According to r2SCAN+D3(BJ), C1 Cl3 F3 Si1 [C2/m, monoclinic] (at 6 GPa) has a calculated VBM–CBM gap of 6.53 eV. According to PBEsol, Nb2 Rh1 Ta3 [P4/mmm, tetragonal] (+1.5% biaxial strain in the (001) plane, other dimensions held) has a calculated VBM–CBM gap of 0.00 eV. At the PBEsol level, Fe1 Ir2 Zn1 [P4/mmm, tetragonal] (+3% biaxial strain in the (001) plane) shows a calculated VBM–CBM gap of 0.00 eV. According to HISS, CF4 [C2/c] has a calculated VBM–CBM gap of 13.30 eV. According to HSE06, Au1 Cu1 K2 Te2 [C2/m, monoclinic] has a calculated VBM–CBM gap of 2.03 eV. At the r2SCAN level, Ge1 Mn1 Pt1 [P6₃/mmc, hexagonal] shows a calculated VBM–CBM gap of 0.00 eV. At the HSE06 level, I2 Sn1 [Pnma, orthorhombic] shows a calculated VBM–CBM gap of 2.64 eV. In the lab, I2 Sn1 (C2/m) shows a band gap of 2.4 eV. At the HSE06+D3 level, C4 O2 S4 [P2₁/c, monoclinic] (at 1 GPa) shows a calculated VBM–CBM gap of 3.48 eV. According to HSE06, Co3 Si1 [P6₃/mmc, hexagonal] (+1% uniaxial strain along [0001]) has a calculated VBM–CBM gap of 0.00 eV. Measurements on unstrained Co3 Si1 (phase not stated) find a band gap of 0 eV (metallic, no gap). According to B1WC, Br6 Co1 Pt1 [C2/m, monoclinic] (spins ferromagnetic) has a calculated VBM–CBM gap of 2.07 eV. At the r2SCAN level, As1 Ir1 Nd1 [I4₁md, tetragonal] (on the lattice of NdIrP) shows a calculated VBM–CBM gap of 0.00 eV. At the r2SCAN level, Bi1 Co1 Rh2 [I4/mmm, tetragonal] (spins up-up-down) shows a calculated VBM–CBM gap of 0.00 eV. According to PBEsol, Co2PtNi2Al5 [P4mm] has a calculated VBM–CBM gap of 0.00 eV. According to mBEEF, Cu2 Te1 [Cmcm, orthorhombic] has a calculated VBM–CBM gap of 0.00 eV. In experiments on Cu2 Te1 (phase not stated), the optical gap is 1.08 eV. According to B1WC, NaClF [I4/mmm] has a calculated VBM–CBM gap of 3.47 eV. At the PBEsol level, Ca1 Co1 Ga4 Ni2 [R3̄m, rhombohedral] (-1.5% biaxial strain in the (10-10) plane) shows a calculated VBM–CBM gap of 0.00 eV.